DFT results

Calculations on Mo(acac)2 → Mo(CH3C(O)CC(CH3)O)(acac) + H (all species adsorbed on Mo(110)) (acac: acetylacetonate) with harmonic transition-state theory on RPBE//rev-vdW-DF2 yield a log10 of the forward rate constant in s⁻¹ (200 °C) of 3.5, a log10 of the forward rate constant in s⁻¹ (300 °C) of 5.3, a log10 of the forward rate constant in s⁻¹ (400 °C) of 6.5 and a log10 of the backward rate constant in s⁻¹ (300 °C, per site at unit coverages) of -1.7.
With DD-PBE0 on HSE06 geometries, we obtain for the Ni(Hf) defect in monoclinic HfO2 (charge -2, spin 1, about C1 symmetry, nucleus: Hf with 7 O at 1.97 to 2.28 Å, 3.78 Å from the atom with the most spin) (remark: hardly checked against measurements for such a metal; the isotropic part lacks core polarization) an isotropic ¹⁷⁷Hf hyperfine coupling a of 6.55 MHz and an axial ¹⁷⁷Hf hyperfine coupling b (A∥ = a + 2b) of 0.36 MHz.
Calculations on atomic F adsorbed on Al-terminated θ-CuAl2(001) with detailed balance with unit sticking on RPBE//rev-vdW-DF2 (remark: the same calculation in rev-vdW-DF2 missed its lab check on binding energies) yield a log10 of the desorption rate constant in s⁻¹ (200 °C) of -41.0, a log10 of the desorption rate constant in s⁻¹ (300 °C) of -31.4 and a log10 of the desorption rate constant in s⁻¹ (400 °C) of -24.6.
With r2SCAN ΔSCF, we obtain for a V(Si)-Al(Si) pair in c-Si (charge +1, atom: Al with 6 Si at 2.77 to 2.83 Å, part of the defect) (remark: such values missed their lab check, which had only other elements; HSE06 may give another structure; one k-point can split like atoms by about 0.3 eV) an initial-state part of the Al 2p shift (relative to Al on Si's site at charge -1) of 2.32 eV.